{"formula": "a-InGaZnO₄", "case": "O atom (of a hydroxyl; neighbours Ga at 1.96 Å (which has 4 O), Zn at 2.03 Å (4 O), In at 2.48 Å (5 O); H at 0.983 Å; 0.98 Å from the defect) at interstitial H (charge -1; as a hydroxyl; nearest metals Zn at 2.3 Å, Ga at 2.4 Å, Zn at 2.6 Å, Ga at 2.7 Å and Zn at 2.7 Å)", "xc": "HSE06 ΔSCF on r2SCAN geometries", "remark": "a learned potential made the glass; the structure isn't a minimum in HSE06; it may ionize in a larger cell; metals trap two of the electrons, and in HSE06 such forms are almost never as stable as charge +1; includes a lasting rearrangement of the glass; without the cell's charged background, about 0.2 eV higher per unit of positive charge", "core-electron binding energy shift ΔCEBE of O 1s from the O mean in the defect-free film [eV]": 1.59}